{"formula": "Ge1 Si4 Sn1", "sg": "Cm, monoclinic", "xc": "r2SCAN", "cell parameter a [Å]": 11.13, "lattice parameter b [Å]": 3.983, "unit-cell parameter c [Å]": 13.26, "density [g/cm^3]": 3.432, "⟨dNN⟩ [Å]": 2.396, "β (conventional cell) [°]": 91.60}
{"formula": "karrooite (MgTi2O5)", "sg": "Cmcm", "case": "(001) surface, 15.2 Å film", "xc": "LDA", "CBM depth below vacuum [eV]": 4.4}
{"formula": "BiRuO3", "sg": "R3c", "xc": "PBE", "remark": "doubtful", "density of states within about 0.4 eV of the Fermi energy [states/eV per atom]": 0.564}
{"formula": "Al1 In1 O3", "sg": "R32, rhombohedral", "xc": "PBEsol+D3(BJ)", "volume per atom [Å³/atom]": 10}